Simulation summary

1. Rb₂NaCoF₆ [Immm]: r2SCAN+U rms vibrational amplitude of rubidium along a single axis at T = 298 K 0.120 Å, rms vibrational amplitude of sodium along a single axis at T = 298 K 0.104 Å, rms vibrational amplitude of cobalt along a single axis at T = 298 K 0.085 Å, rms vibrational amplitude of fluorine along a single axis at T = 298 K 0.126 Å
2. CaZrRuO₆ [P3̄1c]: DFT-r2SCAN rms vibrational amplitude of calcium along a single axis at T = 298 K 0.093 Å, rms vibrational amplitude of zirconium along a single axis at T = 298 K 0.117 Å, rms vibrational amplitude of ruthenium along a single axis at T = 298 K 0.084 Å, rms vibrational amplitude of oxygen along a single axis at T = 298 K 0.099 Å
3. Ca₂CoTiO₆ [P2₁/c]: r2SCAN+U rms vibrational amplitude of calcium along a single axis at T = 298 K 0.080 Å, rms vibrational amplitude of cobalt along a single axis at T = 298 K 0.049 Å, rms vibrational amplitude of titanium along a single axis at T = 298 K 0.062 Å, rms vibrational amplitude of oxygen along a single axis at T = 298 K 0.077 Å
4. Ba₂YF₇ [P2₁/c]: DFT-r2SCAN rms vibrational amplitude of barium along a single axis at T = 298 K 0.092 Å, rms vibrational amplitude of yttrium along a single axis at T = 298 K 0.084 Å, rms vibrational amplitude of fluorine along a single axis at T = 298 K 0.124 Å